Computed values

compound & space group & case & theory & remark & surface energy σ [J/m²] & observed \\
\hline
(010) TeO2 surface & Fdd2 & film 10.6 angstroms in thickness & r2SCAN+rVV10 & - & 0.64 & - \\
(11-20) intermetallic Co2AgAl surface & P-6m2 & film 6.7 angstroms in thickness & HSE & doubtful: it includes the strain energy of another functional's geometry & 1.26 & - \\
indium aluminum nitride In2AlN3 & P-3m1 & (10-10) facet, film 13.6 angstroms in thickness & PET-OMat-S (machine-learned potential) & - & 1.56 & - \\
barium nickel oxide Ba2NiO4 & I4/mmm & (001) facet, film 12.9 angstroms in thickness & OFR2 & doubtful: it includes the strain energy of another functional's geometry & 0.36 & - \\
(11-20) intermetallic YPt2Al surface & R-3m & film 6.5 angstroms in thickness & optB88-vdW & doubtful: it includes the strain energy of another functional's geometry & 1.59 & - \\
(0001) intermetallic MoPt3Ni3 surface & P63/m & film 4.3 angstroms in thickness & HSE & doubtful: it includes the strain energy of another functional's geometry & 1.87 & - \\
tungsten aluminum oxide WAlO4 & Cmmm & (100) facet, film 15.9 angstroms in thickness & HSE & doubtful: it includes the strain energy of another functional's geometry & 2.33 & - \\
(100) AuAg2SiSe4 surface & I-42m & film 11.5 angstroms in thickness & HSE & doubtful: it includes the strain energy of another functional's geometry & 0.17 & - \\
(100) Ba2CaB2S6 surface & C2/m & film 5.0 angstroms in thickness & SevenNet-l3i5 (machine-learned potential) & - & 0.39 & - \\
(110) intermetallic Sc5RhGa4 surface & P4/mmm & film 9.3 angstroms in thickness & DFT-LDA & doubtful: it includes the strain energy of another functional's geometry & 1.52 & - \\
Hf2MnRh & P4/mmm & (110) surface, 8.9 Å film & r²SCAN & doubtful & 2.02 & - \\
BaSrF2 & R-3m & (11-20) surface, 4.4 Å film & r2SCAN+SOC & - & 0.40 & - \\
(11-20) NiAs-type MgTe surface & P63/mmc & film 8.4 angstroms in thickness & GGA-PBEsol & - & 0.36 & - \\
(11-20) InSiO3 surface & P-31m & film 9.5 angstroms in thickness & HISS & doubtful: it includes the strain energy of another functional's geometry & 1.05 & - \\
Zr3Ag5 & P4/mmm & (110) surface, 4.7 Å film & EAM (force field) & - & 1.10 & - \\
manganese rhodium arsenide MnRhAs & P63mc & (11-20) facet, film 8.1 angstroms in thickness & r²SCAN & doubtful: it includes the strain energy of another functional's geometry & 1.17 & - \\
(110) ordered Mg0.2Cd0.8O surface & I4/mmm & film 4.6 angstroms in thickness & r²SCAN & - & 0.74 & - \\
lithium oxide Li2O & P42/mnm & (001) facet, film 18.4 angstroms in thickness & r²SCAN & - & 1.30 & - \\
(110) intermetallic YScCu surface & I4mm & film 14.1 angstroms in thickness & PET-OMat-S (machine-learned potential) & - & 0.88 & - \\
(11-20) GaAl3N2P2 surface & P3m1 & film 5.2 angstroms in thickness & HSE & doubtful: it includes the strain energy of another functional's geometry & 0.77 & - \\
(110) monoclinic ZrO2 surface & P21/c & film 3.6 angstroms in thickness & optPBE-vdW & doubtful: it includes the strain energy of another functional's geometry & 1.22 & ZrO2 (monoclinic, P21/c): mean surface energy 2.9 J/m² (surface enthalpy, hydrated surface, averaged over facets, calorimetry on nanoparticles) \\
(11-20) SrZnOTe surface & P63mc & film 10.4 angstroms in thickness & SevenNet-0 (machine-learned potential) & - & 0.35 & - \\
(110) body-centered tetragonal Ga surface & - & film 10.0 angstroms in thickness & DFT-LDA & doubtful: it includes the strain energy of another functional's geometry & 0.83 & Ga (Cmce): mean surface energy 0.767 J/m² (283 to 293 K) \\
(010) intermetallic Sr2PdAuIn4 surface & Amm2 & film 11.4 angstroms in thickness & r2SCAN+SOC & doubtful: it includes the strain energy of another functional's geometry & 0.90 & - \\
potassium sodium antimonide KNa2Sb & Fm-3m & (110) facet, film 8.2 angstroms in thickness & rev-vdW-DF2 & doubtful: it includes the strain energy of another functional's geometry & 0.46 & - \\
(100) intermetallic Ta2NbAl2 surface & P4/mbm & film 13.9 angstroms in thickness & PET-MAD-S 1.6 (machine-learned potential) & - & 2.84 & - \\
(100) intermetallic Cu2Zn3 surface & Fdd2 & film 8.7 angstroms in thickness & PET-OMat-S (machine-learned potential) & - & 0.84 & - \\
lanthanum aluminum germanide LaAlGe2 & Cmcm & (001) facet, film 7.1 angstroms in thickness & DFT-LDA & doubtful: it includes the strain energy of another functional's geometry & 0.61 & - \\
(110) Al2GeTe surface & I-42d & film 14.8 angstroms in thickness & r²SCAN & - & 0.69 & - \\
(100) intermetallic Mn2Ga5 surface & P4/mbm & film 4.3 angstroms in thickness & SevenNet-0 (machine-learned potential) & - & 0.99 & - \\
strontium silver aluminum silicide SrAgAl2Si & Imm2 & (010) facet, film 10.9 angstroms in thickness & r2SCAN+SOC & - & 0.94 & - \\
(001) Cs2MoO2S2 surface & C2/c & film 13.1 angstroms in thickness & HSE & - & 0.10 & - \\